| Crystal | Symmetry | Case | Functional | Remark | Result |
|---|---|---|---|---|---|
| intermetallic Co2AgSn4 | R-3m, #166 | - | PET-OMat-S (machine-learned potential) | - | volume 20 Å³/atom |
| palladium selenide (Pd2Se3) | R-3m, #166 | at 2 GPa | HSEsol | - | computed band gap 0.0 eV |
| C28H26N4S4 | P-1, #2 | - | ωB97X | - | computed band gap 4.6 eV |
| indium copper oxide (InCuO) | R-3m, #166 | - | optB86b-vdW+U | doubtful: the average over energy may be far from the value at the Fermi level itself, and can even change the other way | density of states within about 0.4 eV of the Fermi level 0.170 states/eV per atom |